Sc5Co4Ni (P4/mmm) (+0.8% uniaxial strain along [100]) was studied in DFT-r2SCAN, where its lowest optical phonon at the zone centre (negative if imaginary) equals 65.31 cm⁻¹.
Within DFT-PBEsol, Cd2Si2Bi3Sb (C2) is found to have a lowest optical phonon at the zone centre (negative if imaginary) of 18.57 cm⁻¹.
BiInCdTe (R3m) was studied in DFT-r2SCAN, where its lowest optical phonon at the zone centre (negative if imaginary) equals 25.99 cm⁻¹ and its lattice thermal conductivity along the c axis at 300 K equals 4.768 W/(m K).
Within SevenNet-0 (machine-learned potential), Zr2TaMo3 (P2/m) is found to have a lowest optical phonon at the zone centre (negative if imaginary) of 54.66 cm⁻¹.
Within DFT-PBEsol, SnIrNiMn (Pmmm) is found to have a lowest optical phonon at the zone centre (negative if imaginary) of 110.0 cm⁻¹.
Ca4H6BrCl (C2/m) ((010) biaxial strain, ε = +0.75%) was studied in DFT-PBEsol, where its lowest optical phonon at the zone centre (negative if imaginary) equals 96.62 cm⁻¹, its mean electronic relative permittivity equals 5.028 and its long-wavelength refractive index (mean over directions) equals 2.242.
Within r2SCAN+rVV10, MgSr2I6 (C2/m) is found to have a lowest optical phonon at the zone centre (negative if imaginary) of 15.90 cm⁻¹.
AlZn3 (C2/m) ((010) biaxial strain, ε = -1%) was studied in SevenNet-0 (machine-learned potential), where its lowest optical phonon at the zone centre (negative if imaginary) equals 62.51 cm⁻¹.
Ag2PdLa (R3m) (at the lattice parameters of LaPdCu2) was studied in DFT-PBEsol, where its lowest optical phonon at the zone centre (negative if imaginary) equals 96.53 cm⁻¹.
ilmenite-type MgGeO3 (R-3) (-2% uniaxial strain along [0001]) was studied in DFT-PBEsol, where its lowest optical phonon at the zone centre (negative if imaginary) equals 201.1 cm⁻¹, its mean electronic relative permittivity equals 3.682, its long-wavelength refractive index (mean over directions) equals 1.919 and its birefringence (extraordinary less ordinary index) equals -0.102. Measurements on unstrained MgGeO3 (phase not stated) find a refractive index of 1.755 (at 589 nm, middle principal value).
Sr3As2 (P-3m1) was studied in DFT (LDA), where its lowest optical phonon at the zone centre (negative if imaginary) equals 91.68 cm⁻¹.
In2SnPd (Cmmm) was studied in DFT-HSE06, where its lowest optical phonon at the zone centre (negative if imaginary) equals -46.10 cm⁻¹.
MgBa3O (Pm-3m) ((001) biaxial strain, ε = -1%) was studied in DFT-r2SCAN, where its lowest optical phonon at the zone centre (negative if imaginary) equals 22.30 cm⁻¹.
Within PET-OMat-S (machine-learned potential), GaTa4GeC2 (P-6m2) is found to have a lowest optical phonon at the zone centre (negative if imaginary) of 62.90 cm⁻¹.
Within DFT-PBEsol, Pt4Ta3Nb (I4/mmm) (on the lattice of Pt4NbV3) is found to have a lowest optical phonon at the zone centre (negative if imaginary) of 99.82 cm⁻¹.
PtMoGe (P21/m) was studied in PET-OMat-S (machine-learned potential), where its lowest optical phonon at the zone centre (negative if imaginary) equals 80.77 cm⁻¹.